Calculated properties

Within DFT (r2SCAN), Al₄W (space group P1) is found to have a density of states within about 0.4 eV of the Fermi level of 0.305 states/eV per atom.

delafossite CoO₂Pd (space group R3̄m) was studied in vdW-DF3-opt1, where its density of states within about 0.4 eV of the Fermi level equals 0.368 states/eV per atom.

Within DFT (r2SCAN), a neutral Mg-site vacancy (V_Mg) (site 2 of 7) in Mg₁₄NiSn (space group Amm2) (32-atom cell) is found to have a density of states within about 0.4 eV of the Fermi level of 0.375 states/eV per atom.

CdGa₂In₃Zr₁₀ (space group Fmm2) was studied in DFT-PBEsol, where its density of states within about 0.4 eV of the Fermi level equals 1.110 states/eV per atom and its energy of mixing from Zr5GaCd2 and Zr5GaIn2 in the I4/mcm structure equals -0.281 meV/atom.